Calculated properties

According to DD-PBE0 on HSE06 geometries, Sb on N's site in wurtzite GaN (P63mc) (charge +1, spin 1/2, about C1 symmetry, nucleus: Ga with 3 N at 1.91 to 1.94 Å and 1 Sb at 2.42 Å, 2.42 Å from the atom with the most spin) has a quadrupole coupling eQVzz/h of ⁶⁹Ga of 24.0 MHz and a net spin on the atom (in its Voronoi cell) of 0.030 electrons.